Simulation summary

Formula & Case & Theory & Remark & Result \\
\hline
clean α-Al2O3(0001) surface & Br atom (bonded to Al of the surface) of reacted HBr (split into Br (on Al) and H (on O)), coverage 0.73 per nm² & r²SCAN on r²SCAN+rVV10 geometries & other products may be lower & ground-state partial charge on Br from Bader analysis -0.81 e; final-state Bader charge of Br, including the core-hole charge 0.06 e; Bader electrons gained by the adsorbate upon core-hole creation (overestimates the charge transfer) 0.14 \\
process HF + GeF(SiH3)3 → GeF2(SiH3)2 + SiH4 in the aqueous phase & undissociated molecules at 1 mol/L in pure water, no explicit solvent & PBE0-D3(BJ)/SMD//B3LYP-D4 & checked against only a few measurements; the continuum hydrates HF too weakly & ΔG_rxn at 25 °C -34.8 kJ/mol \\
gas-phase C2F5⁺ production via e⁻ + CF3CF2CH3 → C2F5⁺ + CH3 + 2e⁻ & parent molecule: 1,1,1,2,2-pentafluoropropane & CCSD(T)//ωB97X-D3(BJ) & - & thermodynamic threshold energy at 0 K 13.52 eV \\
clean (110) surface of tungsten & C atom (bonded to 3 H and O) of intact adsorbed SiMe3(OMe), coverage 0.88 per nm² & r²SCAN+rVV10 & - & distance from C to its nearest bonded H neighbour 1.09 Å; maximum C–H bond length 1.11 Å; r(C-O) 1.44 Å; vertical offset Δz from the highest non-H atom of the pre-adsorption surface 2.9 Å \\